DFT results

At the r2SCAN+rVV10 level, the (11-20) surface of Rh3NiGa2 (P-3m1, No. 164) (8.4 Å thick) shows a net magnetization of 0.31 μB per atom. At the hybrid DFT (HSE06) level, the (110) surface of Mn2FePdNi2 (P4mm) (3.9 Å film) shows a net magnetization of 2.33 μB per atom. At the WC level, a (10-11) film of Ta7Cr6 (about 8 Å thick, with Fe for the outermost Cr) shows a net magnetization of 0.19 μB per atom. At the PBEsol+SOC level, La2PuB6C3 (R-3m, No. 166) (remark: not the ground state) shows a net magnetization of 0.36 μB per atom. At the PBEsol+SOC level, Hf2MnO3 (P-62c, No. 190) shows a net magnetization of 0.54 μB per atom. At the DFT (r2SCAN) level, the (100) surface of PuIr2Si2 (P4/nmm, No. 129) (6.1 Å thick) (remark: not the ground state) shows a net magnetization of 1.08 μB per atom. At the DFT (r2SCAN) level, Tl2ReCl2Br4 (C2/m, No. 12) (remark: not the ground state) shows a net magnetization of 0.33 μB per atom. According to hybrid DFT (HSE06), SmCuSb2 (P4/nmm, No. 129) has a net magnetization of 1.43 μB per atom.